First-principles data

We ran SevenNet-l3i5 (machine-learned potential) on Rb4H2O2BrCl [Pm] (remark: without LO-TO splitting) and found that its highest phonon wavenumber at q = 0 (without LO–TO splitting) is 3661 cm-1.